Relaxed structures from a DFT study of these cases:
- an N vacancy with added 2 F near the interface of Si3N4 on the polar faces of GaN
- an N vacancy near the interface of Si3N4 on the polar faces of GaN

They can include metastable forms and reference structures, such as a clean host or a free molecule. Learned potentials proposed many of the starting structures, and made any amorphous part.

A periodic cell (F2Ga75H21N145Si50, charge +3), relaxed in r2SCAN:
293
Lattice="11.4786 0 0 -0.4415 11.4701 0 -0.2932 -0.2245 23.9293" pbc="T T T"
H 7.228 10.494 0.058
N 0.025 6.608 0.542
N 6.608 2.074 0.674
N 9.141 4.433 0.7
N 9.869 1.315 0.773
N 0.734 3.495 0.758
N 6.164 5.065 0.815
N 3.044 5.789 0.843
N 10.472 9.707 0.845
N 4.227 11.056 0.803
N 1.624 0.508 0.885
N 3.988 2.708 0.898
N 8.29 7.439 0.931
N 5.216 8.114 0.906
N 2.099 8.873 0.852
N 7.327 10.488 1.06
Ga 8.537 2.6 1.34
Ga 2.61 4.045 1.331
Ga 10.945 4.868 1.43
Ga 4.729 6.314 1.424
Ga 1.757 7.033 1.387
Ga 10.124 7.886 1.363
Ga 0.794 10.231 1.409
Ga 6.39 0.292 1.508
Ga 3.326 0.943 1.479
Ga 0.299 1.687 1.464
Ga 7.864 5.669 1.506
Ga 3.845 9.328 1.545
Ga 9.135 10.972 1.496
Ga 6.944 8.668 1.566
Ga 5.634 3.414 1.735
N 8.654 2.546 3.298
N 2.538 4.003 3.326
N 10.933 4.829 3.332
N 10.087 7.869 3.32
N 6.473 0.253 3.426
N 3.424 0.97 3.429
N 0.286 1.762 3.394
N 7.853 5.601 3.411
N 4.781 6.337 3.389
N 1.665 7.094 3.354
N 3.865 9.382 3.446
N 0.777 10.148 3.377
N 9.16 10.947 3.411
N 6.958 8.646 3.469
N 5.627 3.324 3.571
Ga 1.635 0.464 4.03
Ga 10.013 1.272 4.034
Ga 0.786 3.531 4.009
Ga 9.166 4.303 4.014
Ga 2.99 5.799 3.979
Ga -0.083 6.611 4.024
Ga 8.33 7.389 4.042
Ga 2.076 8.873 4.046
Ga 10.507 9.659 4.025
Ga 6.95 2.01 4.1
Ga 3.82 2.752 4.079
Ga 6.09 5.125 4.118
Ga 5.189 8.106 4.082
Ga 7.387 10.447 4.063
Ga 4.28 11.178 4.095
N 9.187 4.288 5.949
N 2.997 5.806 5.942
N 1.655 0.469 5.986
N 10.05 1.25 5.979
N 6.97 1.996 6.016
N 3.861 2.757 6.011
N 0.79 3.525 5.955
N 6.095 5.067 6.026
N -0.094 6.59 5.962
N 8.321 7.369 5.972
N 5.197 8.108 6.006
N 2.096 8.883 5.984
N 10.504 9.661 5.966
N 7.408 10.431 5.993
N 4.306 11.175 6.023
Ga 0.35 1.748 6.639
Ga 8.736 2.514 6.633
Ga 5.631 3.269 6.631
Ga 2.545 4.04 6.631
Ga 10.959 4.799 6.602
Ga 7.873 5.581 6.597
Ga 4.745 6.322 6.631
Ga 1.687 7.087 6.597
Ga 10.083 7.889 6.62
Ga 6.974 8.634 6.602
Ga 3.863 9.38 6.628
Ga 0.783 10.162 6.649
Ga 9.184 10.925 6.626
Ga 6.517 0.21 6.653
Ga 3.41 0.977 6.655
N 10.981 4.792 8.548
N 7.871 5.575 8.521
N 1.704 7.085 8.535
N 6.983 8.628 8.534
N 6.524 0.193 8.593
N 3.428 0.973 8.601
N 0.374 1.734 8.608
N 8.742 2.505 8.568
N 5.644 3.245 8.57
N 2.56 4.024 8.58
N 4.768 6.296 8.567
N 10.098 7.907 8.562
N 3.878 9.36 8.56
N 0.806 10.156 8.612
N 9.2 10.915 8.578
Ga 9.195 4.31 9.136
Ga -0.066 6.602 9.14
Ga 8.325 7.362 9.133
Ga 10.074 1.23 9.204
Ga 6.973 1.981 9.198
Ga 3.879 2.755 9.234
Ga 6.117 5.026 9.163
Ga 2.998 5.804 9.209
Ga 5.222 8.089 9.15
Ga 2.123 8.855 9.217
Ga 7.432 10.397 9.193
Ga 4.295 11.141 9.192
Ga 1.691 0.45 9.301
Ga 0.817 3.517 9.252
Ga 10.532 9.684 9.287
N 8.347 7.374 11.046
N 10.063 1.24 11.139
N 9.197 4.341 11.053
N 6.145 4.98 11.111
N -0.059 6.628 11.059
N 5.25 8.042 11.083
N 7.433 10.384 11.15
N 4.268 11.085 11.126
N 6.984 1.946 11.159
N 3.895 2.752 11.193
N 3.01 5.793 11.159
N 2.151 8.815 11.167
N 1.721 0.431 11.295
N 0.83 3.524 11.253
N 10.556 9.738 11.318
Ga 10.957 4.862 11.644
Ga 6.48 0.136 11.7
Ga 8.764 2.561 11.671
Ga 7.873 5.619 11.707
Ga 4.806 6.248 11.692
Ga 10.095 7.895 11.721
Ga 7.003 8.587 11.7
Ga 3.932 9.271 11.745
Ga 5.677 3.213 11.764
Ga 1.675 7.042 11.797
Ga 3.501 0.957 11.869
Ga 0.342 1.71 11.86
Ga 2.609 4.045 11.912
Ga 9.126 10.994 11.857
Ga 0.936 10.089 11.975
H 0.179 1.545 13.4
N 6.11 -0.078 13.53
H 3.894 1.147 13.465
N 8.892 2.95 13.518
N 10.791 5.175 13.578
N 8.084 5.77 13.633
N 5.049 6.078 13.593
N 10.014 7.787 13.622
N 7.003 8.28 13.595
N 1.429 7.072 13.735
N 4.094 8.63 13.737
N 3.013 4.263 13.818
N 9.024 -0.038 13.887
N 5.617 3.111 13.859
N 1.665 9.756 13.893
H -0.012 4.511 13.979
H 6.601 3.33 14.06
Si 9.143 4.549 14.071
Si 8.414 7.41 14.141
H 4.286 9.576 14.107
Si -0.204 6.8 14.248
Si 5.526 7.594 14.188
H 0.507 2.69 14.395
Si 4.644 4.618 14.353
H 9.347 10.939 14.407
Si 5.595 1.277 14.512
Si 2.432 8.279 14.453
Si 8.825 1.685 14.642
Si 6.975 11.125 14.592
N 0.604 3.391 15.138
N 7.258 1.326 15.24
Si 0.996 10.555 15.162
Si 2.207 3.914 15.287
N 1.613 0.771 15.404
N 10.756 10.584 15.47
N 9.219 4.294 15.741
N 10.145 1.816 15.754
N 8.482 7.825 15.849
N 4.675 0.443 15.883
N 3.394 2.748 15.867
N 5.714 7.613 15.901
N 6.609 10.141 15.924
Si -0.059 0.762 16.041
N -0.351 6.763 15.997
Si 10.641 3.426 16.13
N 4.79 4.815 16.081
Si 3.062 1.156 16.244
N 2.839 7.994 16.161
H 9.082 5.1 16.336
N 2.018 5.247 16.417
Si 7.053 8.552 16.435
N 1.318 10.001 16.829
Si 9.833 7.56 16.863
Si 4.408 7.9 16.903
Si 5.289 10.851 16.891
Si 4.632 3.329 16.961
H 6.463 1.989 17.055
Si 0.541 5.744 17.13
Si -0.358 10.165 17.128
Si 3.525 5.374 17.197
N 4.246 9.565 17.495
N -0.354 4.208 17.559
Si 2.52 9.145 17.571
N -0.139 0.305 17.727
N 5.752 2.326 17.715
H 6.828 6.04 17.836
N 10.322 8.91 17.848
N 2.638 1.334 17.914
N 9.434 6.426 18.081
N 4.112 6.673 18.111
N 6.826 0.077 18.164
H 1.988 0.631 18.24
N 3.607 3.983 18.194
N 7.058 8.722 18.15
H 8.606 2.257 18.446
N 0.638 6.742 18.58
N 9.569 2.238 18.761
Si 7.957 5.996 18.774
Si 2.826 2.705 18.928
Si 10.055 3.895 18.931
Si 7.358 10.321 18.853
Si 10.276 0.707 18.995
Si 5.932 1.241 19.161
N 8.384 4.439 19.323
N 2.187 8.826 19.324
N 8.972 10.682 19.307
Si 10.602 6.501 19.361
Si 10.159 9.345 19.555
Si 6.523 8.104 19.722
Si 4.308 6.239 19.83
Si 1.638 7.258 19.925
N 5.017 -0.106 20.006
N 1.463 3.047 19.971
N 10.965 4.929 20.02
N 3.939 2.265 20.142
N 5.455 4.876 20.207
N 7.555 6.859 20.244
N 2.58 5.831 20.274
N 9.925 7.8 20.285
N 4.92 7.878 20.288
N 6.678 9.725 20.334
N 6.509 2.438 20.379
Si 7.176 4.034 20.428
N 11.046 0.94 20.502
N 0.013 9.873 20.453
N 2.234 0.333 20.598
Si 1.161 4.649 20.582
Si 1.696 10.056 20.57
Si 1.083 1.545 20.678
Si 5.006 3.326 20.816
Si 4.779 9.674 20.813
H 11.162 -0.02 20.882
Si 3.865 0.736 20.894
N 0.704 7.301 21.546
Si 8.743 7.352 21.477
H 0.157 8.164 21.525
N 3.115 9.842 21.688
H 7.526 0.828 21.904
Si 7.234 9.983 21.971
N 8.271 0.205 22.232
N 7.416 4.355 22.158
N 0.743 4.684 22.297
N 9.601 5.976 22.339
F 1.129 2.055 22.38
N 8.224 8.677 22.369
N 5.511 9.96 22.441
N 4.309 0.86 22.544
N 4.854 3.532 22.511
N 9.979 2.86 22.563
H 5.515 6.163 22.58
Si -0.133 6.175 22.664
F 10.844 0.128 22.808
Si 9.573 1.097 22.943
Si 8.957 4.382 22.855
Si 0.122 3.293 23.017
Si 5.911 4.802 22.979
Si 4.053 10.676 22.991
Si 4.79 2.149 23.502
H 7.945 7.39 23.847
H 4.956 7.965 23.817
H 1.88 8.653 23.761
H 10.1 9.517 23.755

A periodic cell (F2Ga75H21N145Si50, charge +3), relaxed in r2SCAN:
293
Lattice="11.4786 0 0 -0.4415 11.4701 0 -0.2932 -0.2245 23.9293" pbc="T T T"
H 7.255 10.493 0.031
N 0.044 6.606 0.538
N 9.974 1.297 0.582
N 6.631 2.058 0.636
N 9.166 4.424 0.68
N 0.773 3.512 0.764
N 6.191 5.058 0.809
N 2.132 8.863 0.844
N 10.507 9.671 0.842
N 4.25 11.053 0.802
N 1.657 0.497 0.919
N 4.018 2.704 0.906
N 3.073 5.785 0.873
N 8.313 7.424 0.924
N 5.25 8.112 0.898
N 7.367 10.49 1.032
Ga 8.631 2.543 1.214
Ga 2.636 4.03 1.335
Ga 0.29 1.687 1.406
Ga 10.961 4.863 1.421
Ga 4.773 6.312 1.421
Ga 1.771 7.031 1.383
Ga 10.142 7.868 1.365
Ga 0.815 10.206 1.403
Ga 9.189 11.006 1.403
Ga 6.427 0.286 1.484
Ga 3.37 0.941 1.481
Ga 7.894 5.649 1.493
Ga 6.984 8.672 1.549
Ga 3.876 9.321 1.538
Ga 5.688 3.397 1.72
N 8.692 2.523 3.225
N 2.566 4.001 3.327
N 10.955 4.824 3.324
N 1.685 7.089 3.349
N 10.107 7.859 3.32
N 6.497 0.245 3.407
N 3.448 0.965 3.427
N 0.313 1.756 3.358
N 7.876 5.59 3.402
N 4.805 6.333 3.385
N 3.888 9.375 3.44
N 0.802 10.143 3.369
N 9.189 10.947 3.353
N 6.984 8.641 3.456
N 5.66 3.315 3.558
Ga 1.653 0.464 4.013
Ga 10.038 1.262 3.996
Ga 0.807 3.522 3.989
Ga 9.186 4.278 3.98
Ga 3.014 5.797 3.975
Ga -0.065 6.602 4.02
Ga 8.35 7.378 4.033
Ga 2.1 8.868 4.04
Ga 10.519 9.66 3.998
Ga 7.424 10.445 4.031
Ga 6.994 2.001 4.065
Ga 3.853 2.748 4.069
Ga 6.116 5.115 4.107
Ga 5.217 8.104 4.073
Ga 4.31 11.171 4.084
N 0.807 3.519 5.942
N 9.203 4.277 5.927
N 3.014 5.804 5.939
N 10.519 9.659 5.947
N 1.671 0.466 5.973
N 10.069 1.245 5.953
N 6.994 1.991 5.991
N 3.881 2.753 6.003
N 6.111 5.062 6.017
N -0.077 6.585 5.959
N 8.336 7.363 5.965
N 5.215 8.105 5.999
N 2.113 8.88 5.979
N 7.43 10.427 5.971
N 4.326 11.171 6.015
Ga 6.54 0.208 6.636
Ga 3.427 0.973 6.643
Ga 0.364 1.743 6.624
Ga 8.756 2.506 6.617
Ga 5.655 3.262 6.617
Ga 2.561 4.036 6.62
Ga 10.972 4.791 6.587
Ga 7.891 5.572 6.584
Ga 4.764 6.319 6.624
Ga 1.702 7.085 6.594
Ga 10.098 7.887 6.608
Ga 6.992 8.633 6.591
Ga 3.879 9.377 6.621
Ga 0.796 10.159 6.636
Ga 9.201 10.924 6.61
N 10.989 4.789 8.539
N 7.882 5.571 8.513
N 1.713 7.086 8.535
N 6.992 8.628 8.527
N 6.537 0.192 8.582
N 3.438 0.971 8.594
N 0.383 1.732 8.598
N 8.754 2.501 8.557
N 5.657 3.241 8.561
N 2.57 4.022 8.573
N 4.778 6.294 8.564
N 10.107 7.907 8.554
N 3.886 9.359 8.557
N 0.814 10.154 8.603
N 9.209 10.914 8.568
Ga 9.204 4.304 9.131
Ga -0.059 6.6 9.133
Ga 8.333 7.36 9.124
Ga 5.231 8.088 9.146
Ga 10.084 1.227 9.198
Ga 6.986 1.979 9.192
Ga 3.89 2.753 9.225
Ga 0.825 3.514 9.244
Ga 6.127 5.023 9.155
Ga 3.006 5.802 9.205
Ga 2.128 8.857 9.217
Ga 7.443 10.396 9.188
Ga 4.308 11.141 9.183
Ga 1.7 0.448 9.291
Ga 10.54 9.682 9.279
N 8.347 7.375 11.04
N 10.068 1.238 11.137
N 9.2 4.337 11.052
N 6.147 4.981 11.109
N -0.058 6.629 11.056
N 5.248 8.042 11.083
N 4.274 11.086 11.121
N 6.991 1.948 11.159
N 3.899 2.753 11.19
N 0.832 3.523 11.249
N 3.01 5.794 11.159
N 2.148 8.822 11.174
N 7.436 10.385 11.15
N 1.726 0.43 11.288
N 10.556 9.738 11.316
Ga 10.959 4.862 11.642
Ga 6.484 0.138 11.699
Ga 8.772 2.558 11.68
Ga 7.876 5.619 11.7
Ga 4.807 6.246 11.691
Ga 10.095 7.894 11.718
Ga 7.002 8.586 11.698
Ga 3.931 9.273 11.742
Ga 5.681 3.213 11.763
Ga 1.674 7.045 11.798
Ga 3.504 0.957 11.862
Ga 0.347 1.708 11.859
Ga 2.608 4.043 11.907
Ga 9.129 10.993 11.858
Ga 0.929 10.095 11.985
H 0.195 1.53 13.4
N 6.112 -0.065 13.532
H 3.88 1.142 13.463
N 8.91 2.943 13.532
N 10.784 5.182 13.577
N 8.076 5.771 13.628
N 5.032 6.078 13.599
N 10.001 7.793 13.622
N 6.986 8.278 13.595
N 1.416 7.085 13.736
N 4.067 8.646 13.742
N 2.999 4.26 13.824
N 9.026 -0.036 13.91
N 5.604 3.112 13.869
N 1.598 9.772 13.934
H -0.023 4.514 13.983
H 6.587 3.332 14.076
Si 9.139 4.553 14.07
Si 8.4 7.413 14.145
H 4.268 9.588 14.116
Si 5.503 7.601 14.191
Si -0.216 6.805 14.255
H 0.481 2.669 14.414
Si 4.629 4.617 14.366
H 9.339 10.944 14.445
Si 5.585 1.278 14.522
Si 2.401 8.301 14.467
Si 6.969 11.128 14.604
Si 8.828 1.684 14.667
N 0.574 3.394 15.133
Si 0.932 10.569 15.216
N 7.25 1.33 15.251
Si 2.178 3.913 15.292
N 1.56 0.781 15.473
N 10.702 10.611 15.592
N 9.203 4.306 15.74
N 10.117 1.818 15.826
N 4.657 0.441 15.886
N 3.361 2.745 15.872
N 5.693 7.614 15.902
N 8.473 7.836 15.851
N 6.587 10.139 15.926
N -0.367 6.764 16.003
Si 10.621 3.437 16.138
N 4.762 4.807 16.094
Si -0.092 0.777 16.182
N 2.814 8.007 16.17
Si 3.04 1.151 16.266
H 9.061 5.107 16.342
N 1.988 5.245 16.416
Si 7.036 8.55 16.439
Si 9.82 7.559 16.875
Si 4.386 7.897 16.908
N 1.299 10.01 16.869
Si 5.268 10.843 16.902
Si 4.597 3.323 16.979
H 6.431 1.989 17.068
Si 0.512 5.733 17.143
Si 3.49 5.367 17.209
Si -0.364 10.179 17.229
N 4.232 9.556 17.512
N 11.092 4.194 17.576
Si 2.5 9.145 17.599
N 5.714 2.312 17.724
H 6.809 6.03 17.819
N -0.143 0.308 17.895
N 2.641 1.324 17.939
N 10.328 8.89 17.893
N 9.411 6.417 18.074
N 4.082 6.67 18.111
N 6.808 0.066 18.175
H 8.699 2.198 18.205
N 3.56 3.972 18.201
N 7.048 8.711 18.151
H 1.981 0.629 18.263
N 0.614 6.713 18.592
N 9.512 2.196 18.814
Si 7.93 5.988 18.768
Si 7.337 10.305 18.865
Si 2.783 2.696 18.96
Si 10.022 3.854 18.963
Si 10.242 0.703 19.201
Si 5.911 1.232 19.173
N 8.359 4.429 19.308
N 2.11 8.833 19.335
Si 10.571 6.472 19.365
N 8.948 10.639 19.375
Si 10.101 9.287 19.579
Si 6.491 8.081 19.723
Si 4.285 6.23 19.835
Si 1.615 7.245 19.933
N 4.965 -0.098 20.002
N 1.415 3.014 19.991
N 10.936 4.903 20.035
N 3.894 2.276 20.173
N 5.432 4.866 20.203
N 7.515 6.834 20.239
N 2.563 5.82 20.268
N 9.911 7.758 20.298
N 4.885 7.873 20.285
N 6.63 9.707 20.325
N 6.479 2.43 20.379
Si 7.162 4.017 20.423
N -0.036 9.898 20.523
N 2.153 0.333 20.61
Si 1.141 4.63 20.58
Si 1.701 10.055 20.582
Si 0.952 1.524 20.738
N 10.848 1.074 20.769
Si 4.984 3.323 20.821
Si 4.769 9.682 20.808
Si 3.803 0.742 20.898
H -0.441 10.629 21.109
N 0.711 7.316 21.549
Si 8.718 7.326 21.465
H 0.147 8.167 21.517
N 3.103 9.853 21.691
H 7.58 0.817 21.926
Si 7.237 9.98 21.944
N 8.335 0.161 22.142
N 7.434 4.338 22.146
N 0.784 4.722 22.302
N 9.605 5.98 22.339
N 8.203 8.659 22.346
F 1.152 2.07 22.431
N 5.509 9.981 22.433
N 4.27 0.862 22.546
N 10.044 2.926 22.523
N 4.861 3.534 22.517
Si 9.816 1.01 22.555
H 5.543 6.155 22.577
Si -0.129 6.19 22.655
F 10.919 -0.176 22.826
Si 8.99 4.37 22.831
Si 0.153 3.341 23.023
Si 5.937 4.791 22.972
Si 4.056 10.686 22.988
Si 4.801 2.143 23.493
H 7.974 7.374 23.84
H 4.987 7.963 23.808
H 1.91 8.64 23.752
H 10.151 9.472 23.753

A periodic cell (F2Ga75H21N145Si50, charge +4, net moment 1 μB), relaxed in r2SCAN:
293
Lattice="11.4786 0 0 -0.4415 11.4701 0 -0.2932 -0.2245 23.9293" pbc="T T T"
H 7.315 10.412 0.032
N 0.037 6.605 0.539
N 6.628 2.068 0.65
N 9.159 4.433 0.661
N 0.744 3.495 0.752
N 6.185 5.065 0.815
N 2.125 8.869 0.85
N 10.506 9.695 0.843
N 4.258 11.057 0.796
N 1.666 0.5 0.873
N 4.01 2.707 0.913
N 3.064 5.786 0.862
N 8.314 7.439 0.921
N 5.241 8.113 0.9
N 7.372 10.478 1.036
N 9.955 1.314 1.114
Ga 8.55 2.601 1.256
Ga 2.627 4.036 1.333
Ga 10.956 4.863 1.424
Ga 4.758 6.315 1.428
Ga 1.769 7.035 1.383
Ga 10.151 7.878 1.362
Ga 0.824 10.23 1.412
Ga 6.433 0.279 1.482
Ga 3.36 0.934 1.486
Ga 0.365 1.682 1.491
Ga 7.888 5.665 1.495
Ga 3.871 9.328 1.539
Ga 9.173 10.935 1.519
Ga 6.969 8.665 1.564
Ga 5.664 3.407 1.732
N 8.678 2.542 3.273
N 2.563 4 3.326
N 10.957 4.821 3.327
N 10.111 7.86 3.318
N 6.505 0.241 3.409
N 3.456 0.963 3.435
N 0.342 1.756 3.429
N 7.878 5.595 3.401
N 4.803 6.332 3.389
N 1.688 7.089 3.351
N 3.89 9.378 3.442
N 0.804 10.144 3.382
N 9.185 10.918 3.441
N 6.98 8.637 3.467
N 5.655 3.316 3.57
Ga 1.673 0.454 4.046
Ga 10.046 1.263 4.014
Ga 0.814 3.53 4.016
Ga 9.19 4.292 3.999
Ga 3.013 5.795 3.977
Ga -0.061 6.602 4.019
Ga 8.354 7.382 4.037
Ga 2.103 8.868 4.044
Ga 10.538 9.645 4.033
Ga 6.982 1.998 4.083
Ga 3.847 2.746 4.076
Ga 6.117 5.119 4.11
Ga 5.211 8.102 4.079
Ga 7.409 10.435 4.067
Ga 4.314 11.172 4.09
N 9.208 4.285 5.94
N 3.017 5.802 5.942
N 1.685 0.462 6.003
N 10.075 1.245 5.971
N 6.993 1.99 6.008
N 3.882 2.752 6.014
N 0.813 3.525 5.963
N 6.115 5.066 6.02
N -0.072 6.586 5.96
N 8.342 7.365 5.969
N 5.217 8.105 6.006
N 2.122 8.879 5.987
N 10.532 9.653 5.974
N 7.427 10.425 6
N 4.332 11.171 6.026
Ga 0.372 1.744 6.63
Ga 8.761 2.51 6.617
Ga 5.654 3.268 6.616
Ga 2.567 4.037 6.63
Ga 10.978 4.797 6.595
Ga 7.894 5.577 6.586
Ga 4.765 6.319 6.625
Ga 1.707 7.084 6.594
Ga 10.104 7.882 6.616
Ga 6.994 8.627 6.598
Ga 3.885 9.377 6.627
Ga 9.208 10.922 6.613
Ga 6.541 0.208 6.65
Ga 3.438 0.973 6.659
Ga 0.808 10.154 6.651
N 10.998 4.792 8.545
N 7.886 5.575 8.514
N 1.72 7.086 8.537
N 6.997 8.624 8.534
N 6.545 0.195 8.603
N 3.453 0.969 8.623
N 0.393 1.731 8.607
N 8.764 2.506 8.558
N 5.66 3.25 8.563
N 2.577 4.021 8.585
N 4.781 6.297 8.566
N 10.114 7.903 8.56
N 3.895 9.363 8.57
N 0.826 10.153 8.618
N 9.221 10.912 8.572
Ga 9.212 4.314 9.124
Ga -0.05 6.601 9.136
Ga 8.341 7.36 9.127
Ga 5.237 8.087 9.147
Ga 10.091 1.227 9.189
Ga 6.994 1.996 9.173
Ga 3.901 2.761 9.224
Ga 0.829 3.515 9.245
Ga 6.133 5.032 9.153
Ga 3.011 5.804 9.205
Ga 2.137 8.852 9.22
Ga 7.458 10.39 9.175
Ga 4.323 11.134 9.192
Ga 1.702 0.447 9.291
Ga 10.55 9.676 9.276
N 9.207 4.35 11.042
N 8.354 7.381 11.041
N 10.076 1.235 11.131
N 7.001 1.976 11.139
N 6.152 4.991 11.107
N -0.051 6.63 11.058
N 5.255 8.044 11.085
N 7.452 10.383 11.143
N 3.913 2.756 11.209
N 3.014 5.792 11.16
N 2.158 8.818 11.176
N 4.306 11.081 11.171
N 1.736 0.428 11.31
N 0.835 3.522 11.253
N 10.574 9.735 11.312
Ga 6.538 0.173 11.632
Ga 8.788 2.571 11.644
Ga 10.963 4.867 11.641
Ga 7.883 5.628 11.699
Ga 4.81 6.249 11.686
Ga 10.103 7.893 11.721
Ga 7.008 8.585 11.693
Ga 3.514 0.962 11.79
Ga 5.698 3.237 11.769
Ga 1.677 7.042 11.801
Ga 3.932 9.253 11.755
Ga 9.153 10.981 11.831
Ga 0.347 1.713 11.859
Ga 2.604 4.049 11.898
Ga 0.939 10.082 11.991
H 0.17 1.531 13.397
N 6.22 0.066 13.507
H 4.026 1.203 13.52
N 8.911 2.944 13.498
N 10.777 5.178 13.576
N 8.067 5.777 13.625
N 5.015 6.097 13.591
N 10.009 7.802 13.621
N 6.99 8.301 13.597
N 1.419 7.065 13.737
N 4.074 8.652 13.749
N 2.995 4.257 13.824
N 9.04 -0.063 13.903
N 5.604 3.145 13.873
N 1.628 9.761 13.915
H -0.03 4.512 13.98
H 6.584 3.351 14.097
Si 9.127 4.557 14.058
Si 8.409 7.416 14.135
Si -0.22 6.804 14.249
Si 5.508 7.604 14.189
H 4.23 9.575 14.176
H 0.474 2.675 14.395
Si 4.632 4.646 14.367
H 9.375 10.928 14.423
Si 5.422 1.307 14.474
Si 2.401 8.278 14.474
Si 8.864 1.666 14.591
Si 7.001 11.073 14.617
N 0.566 3.378 15.137
N 7.23 1.301 15.158
Si 0.962 10.565 15.186
Si 2.168 3.91 15.301
N 1.576 0.784 15.421
N 10.726 10.603 15.537
N 9.173 4.283 15.726
N 10.104 1.803 15.786
N 3.374 2.74 15.841
N 8.471 7.842 15.843
N 4.638 0.417 15.865
N 5.684 7.609 15.9
N 6.564 10.125 15.921
N -0.376 6.758 15.996
Si -0.074 0.777 16.105
Si 10.6 3.43 16.125
N 4.749 4.827 16.089
N 2.804 7.998 16.17
Si 3.03 1.153 16.259
H 9.033 5.088 16.325
N 1.974 5.234 16.417
Si 7.03 8.53 16.436
N 1.315 10.032 16.849
Si 9.819 7.562 16.864
Si 4.376 7.903 16.905
Si 5.242 10.832 16.898
H 6.417 1.99 17.049
Si 4.591 3.339 16.962
Si 0.5 5.731 17.137
Si 3.478 5.382 17.205
Si -0.354 10.179 17.179
N 4.23 9.554 17.524
N 11.069 4.192 17.559
Si 2.498 9.141 17.586
N 5.714 2.33 17.702
N -0.136 0.323 17.814
H 6.786 6.064 17.828
N 2.648 1.339 17.924
N 10.342 8.903 17.871
N 6.81 0.087 18.137
N 9.396 6.426 18.064
N 4.07 6.679 18.114
N 7.042 8.712 18.14
H 8.606 2.24 18.231
N 3.559 3.979 18.185
H 2.097 0.584 18.305
N 0.6 6.707 18.586
N 9.467 2.21 18.769
Si 7.915 6.018 18.768
Si 7.326 10.311 18.826
Si 2.778 2.715 18.943
Si 9.988 3.881 18.933
Si 10.216 0.701 19.04
Si 5.916 1.248 19.152
N 8.324 4.446 19.292
N 2.083 8.838 19.328
N 8.944 10.653 19.314
Si 10.555 6.477 19.357
Si 10.108 9.296 19.559
Si 6.474 8.096 19.718
Si 4.265 6.25 19.838
N 1.379 3.031 19.941
Si 1.595 7.246 19.928
N 4.96 -0.059 19.98
N 10.895 4.904 20.028
N 3.839 2.311 20.201
N 5.407 4.885 20.207
N 7.501 6.858 20.245
N 2.543 5.821 20.266
N 9.911 7.774 20.277
N 4.87 7.898 20.284
N 6.616 9.736 20.289
N 6.451 2.457 20.364
Si 7.114 4.062 20.405
N -0.047 9.913 20.541
N 2.148 0.337 20.582
N 10.857 1.074 20.616
Si 1.103 4.64 20.566
Si 1.698 10.055 20.578
Si 0.977 1.542 20.678
Si 4.955 3.34 20.827
Si 4.763 9.713 20.788
Si 3.797 0.761 20.894
H -0.446 10.639 21.129
Si 8.717 7.382 21.446
H 0.127 8.154 21.517
N 0.704 7.311 21.553
N 3.11 9.884 21.677
H 7.488 0.915 21.796
Si 7.231 10.051 21.89
N 8.29 0.305 21.979
Si 9.776 1.19 21.987
N 7.4 4.366 22.133
N 0.734 4.7 22.292
N 9.581 6.014 22.34
N 8.237 8.761 22.297
F 1.097 2.057 22.37
N 5.523 10.038 22.407
N 4.263 0.881 22.542
N 9.976 2.91 22.488
N 4.844 3.549 22.523
H 5.511 6.174 22.588
Si -0.144 6.192 22.656
Si 8.945 4.414 22.815
F 10.686 0.297 22.974
Si 0.116 3.313 23.019
Si 5.911 4.811 22.978
Si 4.059 10.708 22.984
Si 4.784 2.159 23.497
H 7.969 7.367 23.838
H 4.979 7.955 23.81
H 1.899 8.647 23.758
H 10.109 9.515 23.755
